Within HSE06 on r2SCAN geometries, a Zn atom (bonded to 4 O; 3.47 Å from the defect) at interstitial H (charge -1; as H on metal; nearest metals Zn at 1.7 Å, Zn at 1.7 Å, Zn at 2.9 Å, Zn at 3.1 Å and Zn at 3.2 Å) in amorphous indium zinc oxide with an atomic In:Zn ratio of 1:5 (remark: such values missed their lab check; a learned potential made the glass; usually not the lowest form at this charge; the sign means little, as η is near 1) is found to have a ⁶⁷Zn C_Q of -17.6 MHz. Within r2SCAN+rVV10, one Ne atom in amorphous TiSi2O6 (at one cell's bottleneck, in a ring of 1 Ti, 7 Si and 8 O atoms, centred 1.75 Å from the nearest atom of the undisturbed glass, closest contact Ne to O 2.46 Å) (remark: not checked against measurements; a learned potential made the glass) is found to have an activation energy for permeation, from the gas phase to the top of the easiest path through the glass of 0.29 eV, a bottleneck energy of the easiest diffusion path through the glass, relative to the most stable site of 0.45 eV and a ZPE-corrected minus uncorrected permeation barrier of 0.03 eV. Within HISS + transition-state theory with a kT/h prefactor, an O vacancy near the SiO2/Si0.75Ge0.25(001) interface, Si0.75Ge0.25 coherently strained to Si (2.0 Å into the amorphous SiO2 from interface 1, total charge +1, reaction: among the atoms of Si-H-Si, a step that breaks Si-H and forms Si-Si and O-H) (remark: one path at one site in one model; a more direct path may be much lower; not checked against measurements) is found to have a log10 of the ZPE-corrected forward rate constant in s⁻¹ at 125 °C of -24.2 and a log10 of the ZPE-corrected forward rate constant in s⁻¹ at 400 °C of -8.8. an individual antimony atom on otherwise adsorbate-free NiSi(010) (Pnma indexing, smallest lattice constant b) was studied in transition-state theory on rev-vdW-DF2 with r2SCAN+rVV10's prefactor (remark: the same calculation in r2SCAN+rVV10 missed its lab check on barriers; probably depends on the cell's size; the thin slab distorts; the surface is metastable, as it has a lower form), where its jump rate per path in the next-easiest direction after the easiest at 25 °C equals 43 s⁻¹, its jump rate per path in the next-easiest direction after the easiest at 100 °C equals 6300 s⁻¹, its jump rate per path in the next-easiest direction after the easiest at 250 °C equals 1.9e+06 s⁻¹ and its jump rate per path in the next-easiest direction after the easiest at 400 °C equals 4.4e+07 s⁻¹. The band of the skeletal bend at CH bonded to two C (mixed with the C-C stretch of CH bonded to two C; the highest in wavenumber of 3 such; 2 modes per cell) at the reacting site after the step N-H* + SiPh(OMe)3 → N-SiPh(OMe)2* + MeOH on β-Si3N4(0001) functionalized with NH2 at 6.0/nm² and NH at 6.0/nm² (computational cell 1.5 nm² in area) was studied in r2SCAN+rVV10 (remark: not checked against measurements; the product may have lower forms), where its integrated IR absorption intensity per cell, polarised along the surface normal equals 0.7 km/mol. Within DFT-HSE06, interstitial H near the interface of SiO2 on the polar faces of Al0.25Ga0.75N (0.0 Å into the amorphous SiO2 from interface 2, the N face, (000-1), of Al0.25Ga0.75N against SiO2, bonded to 1 O at charge +1, bonded to 1 N at charge -1, Fermi level at the VBM of Al0.25Ga0.75N, against H2 molecules) (remark: one site in one model; its depth differs with its charge; not checked against measurements) is found to have a defect formation energy in charge state +1 of -2.46 eV. Within PBEsol on HSE06 geometries, the V_In–W_In complex in monoclinic InGaZnO4 (indium gallium zinc oxide) (P2/m) (Ga and Zn ordered in rows, charge -1, spin 1/2, on the In site with 6 O at a mean 2.19 Å and the In site with 6 O at a mean 2.19 Å, about C1 symmetry, nucleus: Zn with 4 O at 1.96 to 2.03 Å, 3.58 Å from the atom with the most spin) (remark: sensitive to the k-mesh; the isotropic part lacks core polarization) is found to have a ⁶⁷Zn isotropic hyperfine interaction A_iso of 3.48 MHz and a ⁶⁷Zn dipolar hyperfine coupling T (A∥ = a_iso + 2T) of 0.33 MHz. a near-interface H-decorated O_C defect in the polar-face SiO2/4H-SiC stack (4.2 Å into the 4H-SiC from its (0001) silicon-face interface with SiO2 (interface 1)) was studied in DFT-r2SCAN (remark: one site in one model; a metastable level in HSE06; the same calculation in HSE06 missed its lab check), where its defect level (+3/+2) above EV of 4H-SiC equals 0.95 eV. Within DFT-r2SCAN, an O atom (bonded to 3 In and 1 Zn at 2.10 to 2.12 Å) in amorphous indium zinc oxide with an atomic In:Zn ratio of 5:1 (quenched sample no. 4, free of defects) (remark: such values missed their lab check; a learned potential made the glass) is found to have a ¹⁷O quadrupolar coupling constant C_Q of 2.99 MHz and a η (EFG) of 0.19. An O atom (bonded to 1 Ga and 2 Zn at 1.81 to 1.93 Å) in amorphous Ga-Zn oxide (Ga:Zn = 1:1) (defect-free, quenched sample 4) was studied in HSE06 on r2SCAN geometries (remark: such values missed their lab check; a learned potential made the glass), where its ¹⁷O quadrupolar coupling constant C_Q equals 5.16 MHz. the first-order saddle point on the gas-phase protolysis pathway from MoO(CH3O)Cl3 + CH3OH to MoO(CH3O)2Cl2 + HCl (on the singlet potential energy surface) was studied in ωB97X-D3(BJ), where its imaginary frequency ν‡ (absolute value) equals 766 cm^-1 and its Hirshfeld fragment charge (first reactant) equals -0.05 e. Within DFT-r2SCAN, a Zn atom (bonded to 4 O; 3.21 Å from the defect) at an O vacancy holding one H (charge -1; as H on metal; the missing O was bonded to 1 Ga and 3 Zn; nearest metals Zn at 1.8 Å, Zn at 1.9 Å, Zn at 1.9 Å, Ga at 2.3 Å and Zn at 3.2 Å) in amorphous gallium zinc oxide with an atomic Ga:Zn ratio of 1:2 (remark: not checked against measurements; a learned potential made the glass; metals trap two of the electrons, and in HSE06 such forms are almost never as stable as charge +1; without the cell's charged background, about 0.2 eV higher per unit of positive charge; with the core hole its sign may differ) is found to have a Zn 1s BE shift (initial state only) vs. mean Zn BE of the defect-free film of 0.35 eV and a Zn 1s binding energy shift in the initial-state approximation, relative to the same atom without the defect of 0.01 eV. The etch reaction BaF2(s) + 2 H(Me2amd)(g) → Ba(Me2amd)2(g) + 2 HF(g) (Me2amd = N,N'-dimethylacetamidinate) of bulk BaF2 (Fm-3m) was studied in r2SCAN+rVV10, where its energy change of the overall reaction per etched atom equals 5.45 eV. Within harmonic transition-state theory on RPBE//rev-vdW-DF2, the reaction Ru(Me-amd)2(CO)2* + O* → Ru(Me-amd)2(CO)* + CO2* on Ru(0001) precovered with 5.0 O per nm² (1.59 nm² cell, Me-amd: N,N'-dimethylacetamidinate) (remark: the barrier may be far too high, as the path may not begin at the reactant's lowest pose; a lower path, on which other bonds change too, may exist; the barrier may be too low, as DFT didn't follow the whole path; DFT didn't follow the whole path; may be too fast, as any rise to the separated fragments isn't counted) is found to have a base-10 logarithm of the per-site forward rate constant in s⁻¹ at 200 °C and unit coverages of -6.7, a base-10 logarithm of the per-site forward rate constant in s⁻¹ at 300 °C and unit coverages of -2.9 and a base-10 logarithm of the per-site forward rate constant in s⁻¹ at 400 °C and unit coverages of -0.3. Within DFT (LDA), rutile TiO2 codoped with 1 Sr_Ti and 2 Ta_Ti per 16 f.u. (lowest in energy of the arrangements tried, relaxed to σij = 0, P1 space group, indexed on the ideal rutile cell with a ≤ b) (remark: not checked against measurements; the rutile cell can't hold a distortion that may lower it) is found to have a cell parameter a of 4.608 Å, a b lattice parameter of 4.610 Å, a cell parameter along the c axis of 2.991 Å, a volume per formula unit of 31.76 Å3 and a greatest deviation of any interaxial angle from 90° of 0.4 deg. Within rev-vdW-DF2//r2SCAN+rVV10, the reaction Mg* + TaF5(g) → [1 Ta in Mg's place, with 3 F adsorbed]* + MgF2(g) at a top Mg atom (originally bonded to 5 O) on MgO(100) at zero adsorbate coverage (periodic surface cell, 1.41 nm² in area) (remark: not checked against measurements) is found to have a ΔE_rxn of the conversion of 0.18 eV. Fe on Hf's site in HfSiO4 (I41/amd) (charge +1, spin 7/2, about C1 symmetry, nucleus: Fe with 6 O at 1.98 to 2.18 Å, part of the defect and with the most spin) was studied in DFT-HSE06 (remark: transition-metal guests' couplings missed their lab check; the orbital term is left out, and may be large), where its principal component of the ⁵⁷Fe hyperfine tensor (smallest in absolute value) equals -16.1 MHz, its principal component of the ⁵⁷Fe hyperfine tensor (second largest in magnitude) equals -16.3 MHz, its ⁵⁷Fe hyperfine A-tensor principal value (largest in magnitude) equals -16.4 MHz and its core spin-polarisation part of the isotropic HFCC a_iso of ⁵⁷Fe equals -21.8 MHz. Within rev-vdW-DF2, the reaction CHCHCCHCH* → CHCHCCHC* + H* on Rh(100) is found to have a transition-state C–H bond length for the bond being broken of 1.59 Å, an imaginary frequency of the transition state (magnitude, rigid slab) of 772 cm^-1, a net atomic Bader charges summed over the adsorbate in the transition state of -0.64 e and a ΔZPE‡ (forward) of -0.14 eV. Within PBEsol on HSE06 geometries, the Y_Al–Y_Al complex in wurtzite aluminium nitride (charge -1, spin 1/2, about Cs symmetry, nucleus: Al with 4 N at 1.86 to 1.94 Å, 3.08 Å from the atom with the most spin) (remark: the isotropic part lacks core polarization) is found to have a ²⁷Al isotropic hyperfine coupling constant of 42.3 MHz and a b(²⁷Al) = (A∥ − A_iso)/2 of 6.98 MHz. Within DFT-r2SCAN, a Ga atom (bonded to 4 O; 3.48 Å from the defect) at an O vacancy holding one H (charge -1; as H on metal; the missing O was bonded to 1 In, 2 Ga and 1 Zn; nearest metals Ga at 1.8 Å, Ga at 2.2 Å, In at 2.5 Å, Ga at 3.0 Å and Zn at 3.2 Å) in amorphous mixed oxide of indium, gallium and zinc in the atomic proportions 3:2:1 (remark: such values missed their lab check; a learned potential made the glass; it may ionize in a larger cell; metals trap two of the electrons, and in HSE06 such forms are almost never as stable as charge +1; includes a lasting rearrangement of the glass) is found to have a ⁷¹Ga NMR quadrupolar coupling parameter C_Q of -11.5 MHz and a η (EFG) of 0.67. Within HSE06 on r2SCAN geometries, an In atom (with a share of the trapped electrons; neighbours O at 2.17, 2.20 and 2.42 Å; nearest metal Ga at 3.08 Å; 2.93 Å from the defect) at interstitial H (charge -1; as a hydroxyl; nearest metals In at 2.6 Å, In at 2.6 Å, Zn at 2.8 Å, In at 2.9 Å and Zn at 3.1 Å) in amorphous mixed oxide of indium, gallium and zinc in the atomic proportions 2:1:2 (remark: such values missed their lab check, which had only other elements; a learned potential made the glass; it may ionize in a larger cell; metals trap two of the electrons, and in HSE06 such forms are almost never as stable as charge +1) is found to have a C_Q (e²qQ/h) of ¹¹⁵In of -320 MHz and a η (EFG) of 0.65. An F atom (in C4F4; bonded to C; F-C 1.30 Å) of reacted hexafluorobutadiene (split into C4F4 (on O and Zr) and 2 × F (on Zr)) on bare (-111) surface of monoclinic ZrO2 (0.75 nm⁻² coverage) was studied in PBEsol ΔSCF on r2SCAN+rVV10 geometries (remark: not checked against measurements; other products may be lower), where its ΔBE F 1s vs. gaseous C4F6 reference (F bonded to C, r(F–C) 1.31 Å) equals -1.51 eV. Within r2SCAN+rVV10, H-terminated diamond(100)-(2×1), one H per dimer atom, after adsorption of 2.0 HF per nm² (periodic surface cell, 1.01 nm² in area) (remark: a rebuilt layer, which a real surface needn't reach) is found to have an avg. Bader partial charge, added H on 1 F of 0.74 e and a mean length of the H-F bonds formed by added H with F coordination number 1 of 0.937 Å. Mo replacing Si at the Σ = 5 (310)[001] symmetrical tilt grain boundary in C1 (fluorite) CoSi2 (segregant areal density 1.12 nm^-2) was studied in LAK + Landauer transport (remark: the same calculation in r2SCAN missed its lab check on pure metals' clean boundaries; a lower structure may exist; may not be converged), where its additional specific resistance due to the solute equals 0.1 fΩ m², its specific resistance (resistance × area) equals 2.58 fΩ m², its average reflection probability R equals 67.0 % and its Landauer conductance per unit area equals 0.2599 ×10¹⁵ S/m².